First-principles data

4H-SiC, point defect Pb_C, polytype 4H, site C_h, defect charge q = 0, defect conc. 1E20/cm3, directional avg.; PBEsol (partly with r2SCAN force constants) + T-matrix and Boltzmann transport (remark: the same calculation in r2SCAN missed its lab check; from a small supercell, whose images affect the defect strongly); lattice thermal conductivity κL at 300 K for a boundary mean free path of 20 nm 23.6 W/m-K; lattice thermal conductivity κL at 300 K for a boundary mean free path of 100 nm 48.7 W/m-K; lattice thermal conductivity κL at 300 K for a boundary mean free path of 1000 nm 75.2 W/m-K